formula & symmetry & system & method & typical spacing from one magnesium atom to the closest other magnesium atom [Å] & typical separation of Mg from its nearest Ru neighbour [Å] & typical spacing from one ruthenium atom to the closest other ruthenium atom [Å] \\
\hline
Ru & P63/mmc & randomly placed Mg atoms on Ru sites, 3.1 per 100 lattice sites & PBEsol & 3.70 & 2.67 & 2.60 \\